DFT results

Calculations on the gas-phase reaction Nb(NEtMe)5 + H2O → Nb(NEtMe)4(OH) + HNEtMe with ωB97M(2)//PBE0-D3(BJ) (remark: not checked against measurements) yield an enthalpy of reaction at 298 K of -44.1 kJ/mol. Calculations on the FeCl(CO)3 + Cl channel of gas-phase FeCl2(CO)3 dissociation with ωB97M-V//ωB97X-D3(BJ) (remark: not checked against measurements; far from the other functionals; a ground state's spin is unsure) yield a BDE(0 K) of 3.14 eV. Calculations on CH3CH2C(O)CHCHCHCH_ads on rhodium (111) with r²SCAN+rVV10//rev-vdW-DF2 (remark: the same calculation in rev-vdW-DF2 missed its lab check; the slab's lower magnetic state isn't used) yield a formation energy w.r.t. CH4(g) + H2O(g) + H2(g) of 5.86 eV. Calculations on a threefold-coordinated O with a dangling bond (bonded to three Hf) near the a-HfO2/monolayer-WS2 interface (1.9 Å into the amorphous HfO2 from interface 1) with TASK (remark: one site in one model; shallow levels aren't counted) yield an equilibrium defect charge for any Fermi-level position within the band gap of monolayer WS2 of -1 e. With harmonic transition-state theory on rev-vdW-DF2, we obtain for the surface reaction MoO2(NH)Cl2(ads) + H(ads) → MoO2(NH)Cl(ads) + HCl(ads) on Mo/N-terminated β-Mo2N(001) (remark: this method missed its lab check on barriers; only an estimate, as no saddle converged) a base-10 logarithm of the per-site forward rate constant in s⁻¹ at 200 °C and unit coverages of -8.3, a base-10 logarithm of the per-site forward rate constant in s⁻¹ at 300 °C and unit coverages of -4.5 and a base-10 logarithm of the per-site forward rate constant in s⁻¹ at 400 °C and unit coverages of -1.8. Calculations on the gas-phase dissociative ionization e⁻ + OsCp → Os⁺ + Cp + 2 e⁻ with PBE0-D3(BJ)//ωB97X-D3(BJ) (remark: not checked against measurements; a structure keeps a stray imaginary mode) yield a 0 K thermochemical threshold energy of 11.66 eV. Calculations on the reaction Mo(NMe2)3* + H2 → MoH(NMe2)2* + HNMe2 on O-bound tris(dimethylamido)molybdenum fragment from the reaction of Mo(NMe2)4 with surface O-H (byproduct HNMe2) on amorphous Al2O3 having 7.2 OH per nm² (1.11 nm² cell) with HSE06-D3(BJ)//r²SCAN+rVV10 (remark: not checked against measurements; one patch of a glass that a learned potential made; the path was followed in a higher electronic state; the precursor's own reaction is doubtful; the slab has a lower form) yield an energy cost of desorbing the volatile by-product of 1.46 eV. With r²SCAN on r²SCAN+rVV10 geometries, we obtain for a freestanding (01-12)-oriented α-Ga2O3 (corundum structure, R-3c) film 3 cation layers thick (indexed on a 5.0 × 5.0 × 13.4 Å cell, bare) (remark: not checked against measurements) a surface energy per unit area (mean of both faces) of 1.67 J/m², an energy relative to the bulk β (C2/m) phase of 949.8 meV per cation, an energy of the crystal that it was cut from relative to the bulk β (C2/m) phase of 28.6 meV per cation and a size of the vacuum-level shift from one face to the other of 1.40 eV. Calculations on the (110) antiphase boundary in NiGa (Pm-3m) (with a shift of 1/2[1-11], after sliding sideways from the ideal structure) with DFT (r2SCAN) (remark: rough) yield an expansion normal to the fault plane of 0.10 angstrom. With transition-state theory on HSE06-D3(BJ)//r²SCAN+rVV10, we obtain for the reaction H2 → H* + H* (opening one of the surface's Si-Si bonds) on Si(100)-2×1:H, with a single H on every dimer atom (1.18 nm² cell, gas at 10 Pa) (remark: r2SCAN+rVV10 missed its lab check on barriers) a log10 of the net rate per site in s⁻¹ at 150 °C, ignoring competing reactions of -25.8, a log10 of the net rate per site in s⁻¹ at 250 °C, ignoring competing reactions of -20.3, a log10 of the net rate per site in s⁻¹ at 350 °C, ignoring competing reactions of -16.5 and a log10 of the net rate per site in s⁻¹ at 450 °C, ignoring competing reactions of -13.8. With transition-state theory on rev-vdW-DF2//r²SCAN+rVV10, we obtain for the reaction MoOF3* + H2 → MoHOF2* + HF on O-MoOF3*-bearing amorphous SiO2 surface with 4.1 OH per nm², made by O-H* + MoOF4 → O-MoOF3* + HF (1.45 nm² cell, gas at 10 Pa) (remark: not checked against measurements; one patch of a glass that a learned potential made; the slab has a lower form) an Arrhenius activation energy of the surface reaction starting from the adsorbed state at 250 °C of 1.72 eV, a log10 of the rate constant from the adsorbed state in s⁻¹ at 250 °C of -6.9, a log k_b (base 10, backward reaction, s⁻¹) at 250 °C of 10.1 and a log10 of the reaction probability at 250 °C of -19.0. Calculations on an isolated Al⁰–Ir⁰ atom pair (lowest electronic state found, classical scattering by the repulsive part of the potential, by centre-of-mass energy) with scalar-relativistic ωB97M-V (remark: not checked against measurements) yield a diffusion cross-section Q⁽¹⁾ at E = 100 eV of 3.84 Å², a diffusion cross-section Q⁽¹⁾ at E = 300 eV of 2.38 Å², a diffusion cross-section Q⁽¹⁾ at E = 1000 eV of 1.24 Å² and a diffusion cross-section Q⁽¹⁾ at E = 3000 eV of 0.629 Å².